Calculated properties

compound & system & theory & remark & result \\
\hline
CH$_{3}$CH$_{2}$CH* → CH$_{3}$CH$_{2}$C* + H*, Al/Cu-terminated η2-CuAl(001), axes b < c < a & - & harmonic transition-state theory on optB88-vdW//rev-vdW-DF2 & the same calculation in rev-vdW-DF2 missed its lab check on barriers & log10 of the forward rate coefficient in s⁻¹ at 200 °C -4.0; log10 of the forward rate coefficient in s⁻¹ at 300 °C -0.9; log10 of the forward rate coefficient in s⁻¹ at 400 °C 1.2; log10 of the reverse rate constant in s⁻¹ at 300 °C, per site at unit coverages 2.8 \\
the reaction SiCl4* → SiCl3* + Cl* on Si-terminated Mo3Si(110) precovered with 7.4 Br per nm² & 1.35 nm² cell & harmonic transition-state theory on rev-vdW-DF2 & this method missed its lab check on clean surfaces' barriers; the saddle has no imaginary mode on a rigid slab; the layer rearranges into a higher form than its reference, and a lower one may exist; a lower path may have been missed; may be too fast, as any rise to the separated fragments isn't counted & log10 of the forward rate coefficient in s⁻¹ at 200 °C -14.4; log10 of the forward rate coefficient in s⁻¹ at 300 °C -9.8; log10 of the forward rate coefficient in s⁻¹ at 400 °C -6.6; log10 of the reactive sticking coefficient at 300 °C, neglecting site blocking by the layer -22.9 \\
reaction NiCp(NO)* → Ni(NO)* + (Cp)* on Ni(111) & - & harmonic transition-state theory on optB88-vdW//rev-vdW-DF2 & the same calculation in rev-vdW-DF2 missed its lab check on barriers; only an estimate, as no saddle converged & log10 of the forward rate coefficient in s⁻¹ at 200 °C 5.3; log10 of the forward rate coefficient in s⁻¹ at 300 °C 6.5; log10 of the forward rate coefficient in s⁻¹ at 400 °C 7.3; log10 γ at 300 °C, γ = reaction probability per gas-surface collision 0.0 \\
bond-breaking step IrCl(CO)$_{3}$* → Ir(CO)$_{3}$* + chlorine adatom on iridium (111) with a preadsorbed C$_{2}$H$_{5}$ density of 3.9 nm⁻² & in-plane cell area 1.03 nm² & harmonic transition-state theory on r²SCAN+rVV10//rev-vdW-DF2 & the same calculation in rev-vdW-DF2 missed its lab check on clean surfaces' barriers; the layer rearranges into a higher form than its reference, and a lower one may exist; an adsorbed state may be short-lived; it may split as it lands; the saddle has no imaginary mode on a rigid slab; may be too fast, as any rise to the separated fragments isn't counted & log10 of the forward rate coefficient in s⁻¹ at 200 °C 8.3; log10 of the forward rate coefficient in s⁻¹ at 300 °C 9.0; log10 of the forward rate coefficient in s⁻¹ at 400 °C 9.5 \\
reaction Al(CH3)(Cp)* → Al(CH3)* + (Cp)* on Al/Ru-terminated RuAl(110) & - & harmonic transition-state theory on r²SCAN+rVV10//rev-vdW-DF2 & the same calculation in rev-vdW-DF2 missed its lab check on barriers; an adsorbate's ring lies on the surface, and has nearly left its metal; the slab's lower magnetic state isn't used & log10 of the forward rate coefficient in s⁻¹ at 200 °C 11.8; log10 of the forward rate coefficient in s⁻¹ at 300 °C 12.0; log10 of the forward rate coefficient in s⁻¹ at 400 °C 12.2 \\
splitting of Hf(HF)(NH)F2* into Hf(NH)F2* + HF* on the mixed hafnium/nitrogen-terminated HfN(100) surface & - & harmonic transition-state theory on rev-vdW-DF2 & this method missed its lab check on barriers; freeing the products takes more than this barrier; no saddle, as the path falls straight to the products; a reactant or product has no intact minimum & log10 of the forward rate coefficient in s⁻¹ at 200 °C 13.0; log10 of the forward rate coefficient in s⁻¹ at 300 °C 13.1; log10 of the forward rate coefficient in s⁻¹ at 400 °C 13.1 \\
reaction Ni(Cp)* → Ni(cyclo[CCHCHCHCH])* + H* on Al-terminated NiAl(100) & - & harmonic transition-state theory on optB88-vdW//rev-vdW-DF2 & the same calculation in rev-vdW-DF2 missed its lab check on barriers & log10 of the forward rate coefficient in s⁻¹ at 200 °C -1.2; log10 of the forward rate coefficient in s⁻¹ at 300 °C 1.2; log10 of the forward rate coefficient in s⁻¹ at 400 °C 2.9; log10 of the reverse rate constant in s⁻¹ at 300 °C, per site at unit coverages 0.6 \\
reaction AlH3(N(CH3)3)* → AlH3* + N(CH3)3* on Al-terminated θ-CuAl2(001) precovered with 1.1 hfac per nm² & 1.83 nm² cell, hfac: hexafluoroacetylacetonate & harmonic transition-state theory on optB88-vdW//rev-vdW-DF2 & the same calculation in rev-vdW-DF2 missed its lab check on clean surfaces' barriers; the saddle has no imaginary mode on a rigid slab; may be too fast, as any rise to the separated fragments isn't counted & log10 of the forward rate coefficient in s⁻¹ at 200 °C 2.9; log10 of the forward rate coefficient in s⁻¹ at 300 °C 4.8; log10 of the forward rate coefficient in s⁻¹ at 400 °C 6.1; log10 of the reactive sticking coefficient at 300 °C, neglecting site blocking by the layer 0.0 \\
the reaction CF2* → CF* + F* on Mo(110) & - & harmonic transition-state theory on rev-vdW-DF2 & this method missed its lab check on barriers; no saddle, as the path falls straight to the products & log10 of the forward rate coefficient in s⁻¹ at 200 °C 12.2; log10 of the forward rate coefficient in s⁻¹ at 300 °C 12.2; log10 of the forward rate coefficient in s⁻¹ at 400 °C 12.3; log10 of the reverse rate constant in s⁻¹ at 300 °C, per site at unit coverages -8.3 \\
the reaction SiH3Cl* → SiH3* + Cl* on Si-terminated CoSi2(111) precovered with 1.8 PF3 per nm² & 1.12 nm² cell & harmonic transition-state theory on rev-vdW-DF2 & this method missed its lab check on clean surfaces' barriers & log10 of the forward rate coefficient in s⁻¹ at 200 °C 4.3; log10 of the forward rate coefficient in s⁻¹ at 300 °C 5.6; log10 of the forward rate coefficient in s⁻¹ at 400 °C 6.5; log10 of the reverse rate constant in s⁻¹ at 300 °C, per site at unit coverages 1.1; log10 of the reactive sticking coefficient at 300 °C, neglecting site blocking by the layer -6.5 \\
Ni(tmeda)Cl2* + AlCl3* → Ni(tmeda)Cl* + AlCl4* over Al-terminated Ni2Al3(10-11) & tmeda: tetramethylethylenediamine & harmonic transition-state theory on optB88-vdW//rev-vdW-DF2 & the same calculation in rev-vdW-DF2 missed its lab check on barriers; the path may rise further; a much lower path may exist; only an estimate, as no saddle converged & common logarithm of the rate constant of the forward reaction in s⁻¹ per site, at 200 °C and unit coverages -5.7; common logarithm of the rate constant of the forward reaction in s⁻¹ per site, at 300 °C and unit coverages -2.7; common logarithm of the rate constant of the forward reaction in s⁻¹ per site, at 400 °C and unit coverages -0.6; log10 of the reverse rate constant in s⁻¹ at 300 °C, per site at unit coverages -0.8 \\
the reaction H2* + F* → HF* + H* on Ru(0001) precovered with 11.8 F per nm² & 1.02 nm² cell & harmonic transition-state theory on r²SCAN+rVV10//rev-vdW-DF2 & the same calculation in rev-vdW-DF2 missed its lab check on clean surfaces' barriers & common logarithm of the rate constant of the forward reaction in s⁻¹ per site, at 200 °C and unit coverages 6.4; common logarithm of the rate constant of the forward reaction in s⁻¹ per site, at 300 °C and unit coverages 6.9; common logarithm of the rate constant of the forward reaction in s⁻¹ per site, at 400 °C and unit coverages 7.3 \\
the reaction SiHOCH(CH3)2* → SiOCH(CH3)2* + H* on Si/Ti-terminated Ti5Si3(0001) & - & harmonic transition-state theory on r²SCAN+rVV10//rev-vdW-DF2 & the same calculation in rev-vdW-DF2 missed its lab check on barriers; run without spin, with rev-vdW-DF2's change with spin added; the program warned about an electronic state; the barrier may be too low, as DFT didn't follow the whole path & log10 of the forward rate coefficient in s⁻¹ at 200 °C 5.5; log10 of the forward rate coefficient in s⁻¹ at 300 °C 6.9; log10 of the forward rate coefficient in s⁻¹ at 400 °C 7.8; log10 of the reverse rate constant in s⁻¹ at 300 °C, per site at unit coverages 1.2 \\
the reaction Co(tmeda)(C2H4)Cl* → Co(tmeda)Cl* + C2H4* on Co(0001) & tmeda: tetramethylethylenediamine & harmonic transition-state theory on RPBE//rev-vdW-DF2 & a bond is so stretched that an adsorbate may be little more than its pieces; only an estimate, as no saddle converged & log10 of the forward rate coefficient in s⁻¹ at 200 °C 12.8; log10 of the forward rate coefficient in s⁻¹ at 300 °C 12.7; log10 of the forward rate coefficient in s⁻¹ at 400 °C 12.6 \\
the reaction Rh(CH2CHCH2)(CO)2* → Rh(CO)2* + CH2CHCH2* on Rh(211) precovered with 7.5 CO per nm² & 1.07 nm² cell & harmonic transition-state theory on rev-vdW-DF2 & this method missed its lab check on clean surfaces' barriers; the layer rearranges into a higher form than its reference, and a lower one may exist; may be too fast, as any rise to the separated fragments isn't counted & log10 of the forward rate coefficient in s⁻¹ at 200 °C 4.8; log10 of the forward rate coefficient in s⁻¹ at 300 °C 6.3; log10 of the forward rate coefficient in s⁻¹ at 400 °C 7.3; log10 of the reactive sticking coefficient at 300 °C, neglecting site blocking by the layer 0.0 \\
the reaction SiH3Cl* → SiH3* + Cl* on Co/Si-terminated CoSi(100) precovered with 0.6 iPr-dad per nm² & 1.56 nm² cell, iPr-dad: 1,4-diisopropyl-1,4-diazabutadiene & harmonic transition-state theory on rev-vdW-DF2 & this method missed its lab check on clean surfaces' barriers; it may split as it lands & log10 of the forward rate coefficient in s⁻¹ at 200 °C 8.7; log10 of the forward rate coefficient in s⁻¹ at 300 °C 9.4; log10 of the forward rate coefficient in s⁻¹ at 400 °C 9.9 \\
loss of CH$_{3}$ from adsorbed Nb(CH$_{3}$)$_{3}$Cl$_{2}$, giving Nb(CH$_{3}$)$_{2}$Cl$_{2}$* and CH$_{3}$*, on Si-terminated NbSi$_{2}$(10-12) already carrying 6.5 CH$_{3}$ per nm² & in-plane cell area 1.53 nm² & harmonic transition-state theory on optB88-vdW//rev-vdW-DF2 & the same calculation in rev-vdW-DF2 missed its lab check on clean surfaces' barriers; the surface itself rearranges; the barrier may be far too high, as the path may not begin at the reactant's lowest pose; the saddle has no imaginary mode on a rigid slab; the layer rearranges into a higher form than its reference, and a lower one may exist; may include a further rebuilding of the surface; may be too fast, as any rise to the separated fragments isn't counted & log10 of the forward rate coefficient in s⁻¹ at 200 °C -11.4; log10 of the forward rate coefficient in s⁻¹ at 300 °C -8.1; log10 of the forward rate coefficient in s⁻¹ at 400 °C -5.8 \\
the reaction SiBrN(CH3)2* → N(CH3)2* + SiBr* on Si-terminated C49-TiSi2(021) (axes a < c < b) & - & harmonic transition-state theory on optB88-vdW//rev-vdW-DF2 & the same calculation in rev-vdW-DF2 missed its lab check on barriers & log10 of the forward rate coefficient in s⁻¹ at 200 °C 10.0; log10 of the forward rate coefficient in s⁻¹ at 300 °C 10.6; log10 of the forward rate coefficient in s⁻¹ at 400 °C 11.0; log10 of the reverse rate constant in s⁻¹ at 300 °C, per site at unit coverages 7.3 \\
reaction Sc(cyclo[C(CH2)CHCHCHCH])(MeCp)2* → Sc(MeCp)2* + cyclo[C(CH2)CHCHCHCH]* on Sc/Si-terminated ScSi(010) (axes c < a < b) & - & harmonic transition-state theory on rev-vdW-DF2 & this method missed its lab check on barriers; an adsorbate's ring lies on the surface, and has nearly left its metal & log10 of the forward rate coefficient in s⁻¹ at 200 °C 9.4; log10 of the forward rate coefficient in s⁻¹ at 300 °C 10.2; log10 of the forward rate coefficient in s⁻¹ at 400 °C 10.7 \\
decomposition of surface-bound AlCl3F to surface-bound AlCl3 and F on Al-terminated Al3Ta(110) bearing an F precoverage of 8.6 per nm² & 1.4 nm² of surface per periodic cell & harmonic transition-state theory on RPBE//rev-vdW-DF2 & the surface itself rearranges; an adsorbed state may be short-lived; only an estimate, as no saddle converged; may be too fast, as any rise to the separated fragments isn't counted & log10 of the forward rate coefficient in s⁻¹ at 200 °C -5.9; log10 of the forward rate coefficient in s⁻¹ at 300 °C -2.6; log10 of the forward rate coefficient in s⁻¹ at 400 °C -0.2 \\
SiCl$_{4}$* → SiCl$_{3}$* + Cl* on Ru/Si-terminated RuSi(110) (CsCl-type) with 6.2 Cl per nm² already adsorbed & in-plane cell area 0.97 nm² & harmonic transition-state theory on optB88-vdW//rev-vdW-DF2 & the same calculation in rev-vdW-DF2 missed its lab check on clean surfaces' barriers; the search may have missed a lower arrangement of the layer; may be too fast, as any rise to the separated fragments isn't counted; DFT didn't follow the whole path & log10 of the forward rate coefficient in s⁻¹ at 200 °C -4.7; log10 of the forward rate coefficient in s⁻¹ at 300 °C -1.9; log10 of the forward rate coefficient in s⁻¹ at 400 °C 0.2; log10 of the reactive sticking coefficient at 300 °C, neglecting site blocking by the layer -14.0 \\
CH$_{2}$CO* → CH$_{2}$* + CO* over RhSi(011) in the MnP structure type (b < a < c), Si-terminated, carrying 15.2 Si/nm² & in-plane cell area 1.58 nm² & harmonic transition-state theory on RPBE//rev-vdW-DF2 & - & log10 of the forward rate coefficient in s⁻¹ at 200 °C -4.2; log10 of the forward rate coefficient in s⁻¹ at 300 °C -1.1; log10 of the forward rate coefficient in s⁻¹ at 400 °C 1.1; log10 γ at 300 °C, γ = reaction probability per gas-surface collision -8.1 \\
reaction AlH(Cp)* → Al(Cp)* + H* on Al-terminated D023-ZrAl3(110) & - & harmonic transition-state theory on r²SCAN+rVV10//rev-vdW-DF2 & the same calculation in rev-vdW-DF2 missed its lab check on barriers & log10 of the forward rate coefficient in s⁻¹ at 200 °C 11.3; log10 of the forward rate coefficient in s⁻¹ at 300 °C 11.6; log10 of the forward rate coefficient in s⁻¹ at 400 °C 11.8; log10 of the reverse rate constant in s⁻¹ at 300 °C, per site at unit coverages 11.4 \\
the reaction CHNH2* → CNH2* + H* on Si-terminated Mo5Si3(110) & - & harmonic transition-state theory on RPBE//rev-vdW-DF2 & - & log10 of the forward rate coefficient in s⁻¹ at 200 °C 9.7; log10 of the forward rate coefficient in s⁻¹ at 300 °C 10.5; log10 of the forward rate coefficient in s⁻¹ at 400 °C 11.1; log10 of the reverse rate constant in s⁻¹ at 300 °C, per site at unit coverages 4.0 \\
the reaction Ta(cyclo[CCHCHCHCH])(CO)4* → Ta(CO)4* + cyclo[CCHCHCHCH]* on N-terminated ε-TaN(10-11) & - & harmonic transition-state theory on r²SCAN+rVV10//rev-vdW-DF2 & the same calculation in rev-vdW-DF2 missed its lab check on barriers; an adsorbate's ring lies on the surface, and has nearly left its metal & log10 of the forward rate coefficient in s⁻¹ at 200 °C 7.4; log10 of the forward rate coefficient in s⁻¹ at 300 °C 8.3; log10 of the forward rate coefficient in s⁻¹ at 400 °C 8.9 \\
formation of SiH$_{2}$I* and I* from SiH$_{2}$I$_{2}$* on the Ni/Si-terminated NiSi(111) slab with CO preadsorbed at a surface density of 8.6 nm⁻² & in-plane cell area 1.16 nm² & harmonic transition-state theory on optB88-vdW//rev-vdW-DF2 & the same calculation in rev-vdW-DF2 missed its lab check on clean surfaces' barriers; the surface itself rearranges; it may split as it lands; the layer rearranges into a higher form than its reference, and a lower one may exist & log10 of the forward rate coefficient in s⁻¹ at 200 °C -9.7; log10 of the forward rate coefficient in s⁻¹ at 300 °C -5.9; log10 of the forward rate coefficient in s⁻¹ at 400 °C -3.2 \\
formation of Al(CH$_{3}$)$_{2}$* and H* from AlH(CH$_{3}$)$_{2}$* on the Al/Co-terminated CoAl(110) slab with CO preadsorbed at a surface density of 6.6 nm⁻² & in-plane cell area 0.91 nm² & harmonic transition-state theory on r²SCAN+rVV10//rev-vdW-DF2 & the same calculation in rev-vdW-DF2 missed its lab check on clean surfaces' barriers; only an estimate, as no saddle converged; the slab's lower magnetic state isn't used & log10 of the forward rate coefficient in s⁻¹ at 200 °C 10.2; log10 of the forward rate coefficient in s⁻¹ at 300 °C 10.6; log10 of the forward rate coefficient in s⁻¹ at 400 °C 10.9; log10 of the reverse rate constant in s⁻¹ at 300 °C, per site at unit coverages 8.5; log10 of the reactive sticking coefficient at 300 °C, neglecting site blocking by the layer 0.0 \\
the reaction SiF2I* → SiFI* + F* on Si-terminated HfSi(210) (axes b < c < a) & - & harmonic transition-state theory on RPBE//rev-vdW-DF2 & - & log10 of the forward rate coefficient in s⁻¹ at 200 °C 9.9; log10 of the forward rate coefficient in s⁻¹ at 300 °C 10.5; log10 of the forward rate coefficient in s⁻¹ at 400 °C 10.9; log10 of the reverse rate constant in s⁻¹ at 300 °C, per site at unit coverages 8.9 \\